DFT results

[transition-state theory on ωB97M(2)//PBE0-D3(BJ)] gas-phase reaction BH2(OEt) → BH + EtOH (remark: not checked against measurements; the saddle lies below the separated products): log10 k_uni (s⁻¹) in the high-pressure limit at 200 °C = -38.3, log10 k_uni (s⁻¹) in the high-pressure limit at 300 °C = -28.7, log10 k_uni (s⁻¹) in the high-pressure limit at 400 °C = -22.3